{"formula": "orthorhombic Hf0.5Zr0.5O2(100) film on an amorphous SiO2 substrate", "case": "Si atom (bonded to 4 O at 1.56 to 1.66 Å; 3.5 Å from the defect's centre; 0.9 Å into the amorphous SiO2 from the interface) at an O vacancy with 2 Al in place of Hf and Zr beside it (charge +2; 1.2 Å into the orthorhombic Hf0.5Zr0.5O2 from the interface) in a stack", "xc": "HSE06", "remark": "one small model of the interface; the alloy is an ordered stand-in", "ground-state IAO charge of Si [e]": 1.78}
{"formula": "non-crystalline In-Ga oxide of metal composition In:Ga = 3:1", "case": "O atom (bonded to 4 In; 3.58 Å from the defect) at an O vacancy (charge +2; the missing O was bonded to 2 In and 1 Ga; nearest metals In at 2.3 Å, Ga at 2.3 Å, In at 2.4 Å, Ga at 3.2 Å and In at 3.4 Å)", "xc": "r²SCAN", "remark": "such values missed their lab check; a learned potential made the glass; includes a lasting rearrangement of the glass; the sign means little, as η is near 1", "NQCC C_Q for ¹⁷O [MHz]": 1.97, "quadrupole asymmetry parameter η": 0.98}
{"formula": "silicon-rich amorphous SiN:H network in which H makes up 13% of the atoms (Si52N56H16 cell)", "case": "reaction Si-H + HCl → Si-Cl + H2 of one molecule with one Si-H bond, at one 1.5 Å bond picked for a low transition state and for a low product, with the attacked Si bonded to 1 H, 2 N and 1 Si, and the leaving H to 1 Si", "xc": "r2SCAN+rVV10", "remark": "this method missed its lab check on reaction energies; the glass is a bond-switching model", "Gibbs free energy of reaction at 25 °C with the byproduct released to the gas phase and each gas at 1 bar [eV]": -1.26, "Gibbs free energy of reaction at 400 °C with the byproduct released to the gas phase and each gas at 1 bar [eV]": -1.20, "Gibbs free energy of reaction at 900 °C with the byproduct released to the gas phase and each gas at 1 bar [eV]": -1.13}
{"formula": "amorphous Si3N4 with 4.3 NH2 and 4.3 NH per nm²", "case": "Si atom (in a molecule with no bond to the surface; bonded to 2 N and 2 C) of intact adsorbed SiMe2(NMe2)2, coverage 0.86 per nm²", "xc": "PBEsol ΔSCF on r2SCAN+rVV10 geometries", "remark": "its lab check passed, but had no case like this; one small patch, and a learned potential made the glass; the surface is metastable, as it has a lower form", "EB(Si 2p3/2) (adsorbate-free surface E_vac = 0, calibrated to one experimental line) [eV]": 105.29, "Si 2p3/2 core-level shift with respect to the substrate line [eV]": 0.18}